DFT results

BaAgSeF(100) slab (P4/nmm), 8.6 Å film | HSE06 | theoretical Eg^dir 2.045 eV
RuAsSe(100) slab (P2₁/c), 11.2 Å film | HSE06 | theoretical Eg^dir 0.890 eV
SnZnO₂(010) slab (Pm), 5.1 Å film | HSE06 | theoretical Eg^dir 2.485 eV
Ba₃In₂O₄S₂(101) slab (I4/mmm), 4.2 Å film | optPBE-vdW | theoretical Eg^dir 1.079 eV
CdHg₃ZnTe₅(100) slab (Imm2), 6.8 Å film | vdW-DF-cx | theoretical Eg^dir 1.182 eV
HfPt₄S₂Se₈ (Cm) | r2SCAN+D3(BJ) | theoretical Eg^dir 0.406 eV
silver orthosilicate(001) slab (P4₂/n), 9.3 Å film | HSE12s | theoretical Eg^dir 1.536 eV
MoSTe (Pmmn) | rev-vdW-DF2 | theoretical Eg^dir 1.014 eV